According to rigid-ion Morse (force field), NiCr2SnO6 (R3) (-0.75% (11-20) biaxial strain) has a strain energy per atom of 1.318 meV atom⁻¹ and an average of the two in-plane principal stresses (tension taken as positive) of -2.709 GPa.

At the r²SCAN level, Na2O (Fd-3m) (+2% biaxial strain in the (111) plane, other dimensions held) shows a strain energy per atom of 3.463 meV atom⁻¹ and an average of the two in-plane principal stresses (tension taken as positive) of 0.655 GPa.

According to PET-OMAD-S (machine-learned potential), gamma-Si3N4 (uniaxial strain ε = -0.8% along [110]) has a strain energy per atom of 1.022 meV atom⁻¹ and an axial stress under uniaxial loading (tensile positive) of -4.963 GPa.

At the MACE-MPA-0 (machine-learned potential) level, DyCuOSe (P4/nmm) (-0.75% (100) biaxial strain) shows a strain energy per atom of 0.846 meV atom⁻¹ and an average of the two in-plane principal stresses (tension taken as positive) of -1.099 GPa.

According to rVV10, C18H10Cl2O2S2 (P-1) (uniaxial strain ε = +0.75% along [100]) has a strain energy per atom of 0.021 meV atom⁻¹ and an axial stress under uniaxial loading (tensile positive) of 0.080 GPa.

At the r²SCAN+D3(BJ) level, Sb2AsS2 (C2/m) (+0.75% (001) biaxial strain) shows a strain energy per atom of 0.644 meV atom⁻¹ and an average of the two in-plane principal stresses (tension taken as positive) of 0.563 GPa.

At the r²SCAN level, In3Ga4SbAs6 (Cm) (+1% (001) biaxial strain) shows a strain energy per atom of 2.008 meV atom⁻¹ and an average of the two in-plane principal stresses (tension taken as positive) of 1.295 GPa.

According to BLYP, ordered In0.8Al0.2P0.8Sb0.2 (Imm2) (+3% (001) biaxial strain) has a strain energy per atom of 11.48 meV atom⁻¹ and an average of the two in-plane principal stresses (tension taken as positive) of 2.146 GPa.

According to GGA-PBEsol, Pb5SnSe6 (P-3m1) (uniaxial strain ε = +3% along [0001]) has a strain energy per atom of 3.818 meV atom⁻¹ and an axial stress under uniaxial loading (tensile positive) of 1.509 GPa.

At the PET-OMat-S (machine-learned potential) level, Hf2S (P6_3/mmc) (shear strain of +1.5% between the [0001] and [11-20] directions) shows a strain energy per atom of 1.335 meV atom⁻¹ and a τ of 1.416 GPa.

According to MEAM (force field), MnFe2Co2 (Fmm2) (shear strain of +2.25% between the [010] and [001] directions) has a strain energy per atom of 0.391 meV atom⁻¹ and a τ of 0.481 GPa.

According to CHGNet 0.3.0 (machine-learned potential), ScRh4In3 (Pmmm) (uniaxially strained by +3% along [010], zero transverse strain) has a strain energy per atom of 6.793 meV atom⁻¹ and an axial stress under uniaxial loading (tensile positive) of 4.098 GPa.

At the GGA-PBEsol level, Hg6S4SeTe (P3m1) (uniaxial strain ε = -3% along [11-20]) shows a strain energy per atom of 3.045 meV atom⁻¹ and an axial stress under uniaxial loading (tensile positive) of -1.216 GPa.

At the rev-vdW-DF2 level, AuCl3 (P2_1/c) ((001) biaxial strain, ε∥ = +1%, ε⊥ = 0) shows a strain energy per atom of -0.043 meV atom⁻¹ and an average of the two in-plane principal stresses (tension taken as positive) of 0.260 GPa.

According to EAM (force field), gamma-TiAl (P4/mmm) (+1.5% uniaxial strain along [110]) has a strain energy per atom of 0.387 meV atom⁻¹ and an axial stress under uniaxial loading (tensile positive) of 0.468 GPa.

At the SevenNet-0 (machine-learned potential) level, Cu6MoO8 (Pm-3) (uniaxial strain ε = -3.6% along [110]) shows a strain energy per atom of 1.257 meV atom⁻¹ and an axial stress under uniaxial loading (tensile positive) of -1.014 GPa.

At the MACE-MPA-0 (machine-learned potential) level, Cu4P3S4 (P-1) (-2.4% (001) biaxial strain) shows a strain energy per atom of 4.225 meV atom⁻¹ and an average of the two in-plane principal stresses (tension taken as positive) of -1.540 GPa.

According to LDA, CdCN2 (R-3m) (shear strain of +1.2% between the [11-20] and [0001] directions) has a strain energy per atom of 0.032 meV atom⁻¹ and a τ of 0.054 GPa.

According to SevenNet-0 (machine-learned potential), Sc8BiSbTe6 (Fmm2) (+2% uniaxial strain along [010]) has a strain energy per atom of 1.881 meV atom⁻¹ and an axial stress under uniaxial loading (tensile positive) of 1.180 GPa.

According to rev-vdW-DF2, Bi3SbS2Te4 (R3m) ((0001) biaxial strain, ε∥ = -3.6%, ε⊥ = 0) (remark: doubtful: two programs disagree under rev-vdW-DF2) has a strain energy per atom of 27.18 meV atom⁻¹.

At the SevenNet-l3i5 (machine-learned potential) level, MnFe3Pd3Ni (Pmm2) (+1.6% biaxial strain in the (001) plane) shows a strain energy per atom of 5.950 meV atom⁻¹ and an average of the two in-plane principal stresses (tension taken as positive) of 4.561 GPa.

According to PET-OMat-S (machine-learned potential), TaMn2Ga (P4/mmm) (+1.2% biaxial strain in the (001) plane) has a strain energy per atom of 3.116 meV atom⁻¹ and an average of the two in-plane principal stresses (tension taken as positive) of 2.953 GPa.

According to rVV10, AgSb2F12 (P-1) (+1.6% biaxial strain in the (001) plane) has a strain energy per atom of 0.622 meV atom⁻¹ and an average of the two in-plane principal stresses (tension taken as positive) of 0.472 GPa.

At the r²SCAN level, PdIn2Br4Cl2 (I4/mmm) (uniaxially strained by -1.5% along [001], zero transverse strain) shows a strain energy per atom of 0.661 meV atom⁻¹ and an axial stress under uniaxial loading (tensile positive) of -0.395 GPa.